First-principles data

When cotunnite-type CaH2 (at 300 K) is calculated with r2SCAN, the lattice heat conductivity is 14 W/(m K), the kL (no isotope scattering) is 15 W/(m K), the lattice thermal conductivity including grain-boundary scattering (100 nm grains) is 9.9 W/(m K), the lattice heat diffusivity is 7.6 mm²/s, the isochoric heat capacity per unit volume is 1.78 MJ/(m³ K) and the specific-heat-weighted anharmonic phonon linewidth in percent of frequency is 1.8.